formula, system, theory, remark, Bader charge of the reacting W atom at the transition state [e], Bader charge of the reacting Mo atom at the transition state [e], Bader charge of the reacting C atom at the transition state [e]
clean W(110) surface, "reaction Mo(cht)(CO)3 → Mo(cht)(CO)2* + CO* (Mo(cht)(CO)3 = tricarbonyl(cycloheptatriene)molybdenum) at a full inhibitor layer of pyridine (bound by pyridine → C5H4N* + ½ H2; 4.7 per nm²), A = 1.48 nm² per cell", r2SCAN+rVV10, "the inhibitors move aside, over an unknown barrier", 0.31, 1.31, 0.70